First-principles data

r²SCAN-D4//ωB97X-D3(BJ) predicts that gaseous XeF (name: xenon monofluoride) (remark: not checked against measurements) has a VIE of 11.91 eV, an adiabatic ionization energy of 10.72 eV, a vertical electron affinity EA_v of 2.70 eV, an AEA (anion consists of loosely bound fragments) of 3.07 eV and a vertical detachment energy (VDE) of the anion as a loosely bound fragment complex of 3.34 eV. HSE06 (relaxed in HSE06) predicts that interstitial Cl in amorphous In-Ga-Zn oxide (In:Ga:Zn = 4:1:1) (Fermi level at the conduction band minimum, against ½Cl2) (remark: a learned potential made the glass; not checked against measurements) has a root-mean-square deviation of the formation energy from its site average, charge -1 of 0.40 eV. LAK on r²SCAN geometries gives an O atom (bonded to 1 In, 1 Ga and 1 Zn; 3.94 Å from the defect) at interstitial H (charge -1; as H on metal; nearest metals Ga at 1.6 Å, In at 2.5 Å, In at 2.5 Å, Zn at 2.6 Å and Ga at 2.6 Å) in amorphous InGaZnO4 of low density (5.53 g/cm³) (remark: such values missed their lab check; a learned potential made the glass; usually not the lowest form at this charge) a C_Q(¹⁷O) of 5.38 MHz. r²SCAN+rVV10//rev-vdW-DF2 gives the reaction AlCl3I* → AlCl2I* + Cl* on Al/Sc-terminated Al3Sc(111) (remark: the same calculation in rev-vdW-DF2 missed its lab check) an activation energy from the adsorbed reactant of 0.21 eV. r²SCAN + Landauer transport gives the Σ41 (910)[001] symmetric tilt grain boundary in fcc Al (remark: this method missed its lab check) a resistance-area product of 0.197 fΩ m², an electron reflection coefficient R (mean) of 22.4 % and an areal Landauer conductance of 1.136 ×10¹⁵ S/m². DD-r²SCAN predicts that a pair made of a N-site vacancy and Ga-site Li in α-gallium(III) nitride (M_tot = 0 μ_B at q = +1, M_tot = 1 μ_B at q = 0) (remark: one charge is never the lowest (negative U); such values missed their lab check) has a classical (Franck-Condon) emission energy for radiative electron capture at charge +1 of 1.05 eV, a vertical photoionization energy for electron emission from charge state 0 of 3.06 eV, a vertical optical emission energy, defect to valence band, charge 0 before capture of 0.63 eV and a Franck-Condon photoionization energy for hole release from charge +1 of 2.64 eV. PBEsol predicts that O1 Ti2 Zr1 in Cmmm (r2SCAN-optimized geometry with lattice parameters c < a < b) has a ⟨vF⟩ of 3.58 ×10⁵ m/s. ωB97X-D3(BJ) predicts that gaseous GeH2(vinyl)⁺ (singlet, cation of: dihydrido(vinyl)germanium) has a Hirshfeld charge on Ge of 0.73 e, a Hirshfeld charge of each terminal hydrogen attached directly to the central germanium of 0.03 e and a Hirshfeld charge of the vinyl ligand of 0.21 e. r²SCAN+rVV10 gives TiO2:Pb (rutile, 1 Pb_Ti + 1 V_O in 12 f.u.) (min-energy config. found, stress = 0, SG Pm) (remark: not checked against measurements; the rutile cell is partly reconstructed; the rutile cell can't hold a distortion that may lower it) a mean Ti–X distance (X = bonded atom) of 1.935 Å, a minimum Ti bond distance d_min of 1.727 Å, an effective coordination number (ECN) of titanium of 5.4, a maximum displacement of titanium atoms from their ideal sites of 0.40 Å, a mean Pb–X distance (X = bonded atom) of 2.294 Å and a minimum Pb bond distance d_min of 2.183 Å. CCSD(T)//ωB97X-D3(BJ) gives e + SO(OH) → OH + SO+ + 2e (dissociative ionization, gas phase) (remark: not checked against measurements) a thermodynamic threshold (T = 0 K) of 13.09 eV. LAK on r²SCAN geometries predicts that the 12 In atoms in amorphous InGaZnO_x (In/Ga/Zn molar ratio 1/3/2) (melt-quench model no. 4, without defects) (remark: such values missed their lab check, which had only other elements; a learned potential made the glass) has an all-site mean magnitude of C_Q (e²qQ/h) for ¹¹⁵In of 199 MHz, an average magnitude of C_Q(¹¹⁵In) for the 7 In atoms bonded to 5 O of 197 MHz and an average magnitude of C_Q(¹¹⁵In) for the 5 In atoms bonded to 6 O of 201 MHz. B2GP-PLYP-D3(BJ)//ωB97X-D3(BJ) gives e + Ta(NH2)3 → NH2 + Ta(NH2)2+ + 2e (dissociative ionization, gas phase) (remark: not checked against measurements; a ground state's spin is unsure) a thermodynamic threshold (T = 0 K) of 10.72 eV. RPBE gives P in place of W at the WSi2(110) (tetragonal) / TiN(111) (Ti-terminated) coincidence interface (1 solute per 0.71 nm², 4:9 surface unit cell match, twist angle 0.2°, TiN strain 1.2% and 0.4%) (remark: the same calculation in r2SCAN missed its lab check; an idealized interface, with no sites tried inside the TiN; the conductor would break within itself first) a change in ideal work of separation per segregant atom, Rice-Wang thermodynamic model, segregant on the WSi2 fracture surface (negative if embrittling) of -0.89 eV. r²SCAN+rVV10 with HSE06 band edges predicts that interstitial Cl in 1T-HfS2 in P-3m1 (in the growth that favours it most, with chemical potentials relative to the elements of -1.43 eV for Cl) (remark: a lower state may be missing; the guest may have taken a host atom's site; not converged with the cell's size; not checked against measurements) has a formation energy at the VBM for charge state +1 of 1.16 eV and a midgap formation energy of 2.08 eV. LDA predicts that polar orthorhombic (Pca21) Hf0.5Zr0.5O2 with Sc on 6.25% of the cation sites and F on 3.12% of the anion sites (stress-free, one quasi-random Hf15Zr15Sc2O62F2 cell, lowest unconstrained path found for polarization reversal in 32 formula units) (remark: not checked against measurements) has an energy barrier for polarization reversal of 49.1 meV per formula unit. harmonic transition-state theory on r²SCAN+rVV10//rev-vdW-DF2 predicts that CHNH2* → CNH2* + H* on the Si/Ti-terminated C54-TiSi2(131) surface (lattice parameters a < b < c) (remark: the same calculation in rev-vdW-DF2 missed its lab check on barriers) has a log10 of the forward rate constant in s⁻¹ at 200 °C of 5.4, a log10 of the forward rate constant in s⁻¹ at 300 °C of 6.8, a log10 of the forward rate constant in s⁻¹ at 400 °C of 7.7 and a log10 of the backward rate constant in site⁻¹ s⁻¹ at 300 °C and unit coverages of 8.2.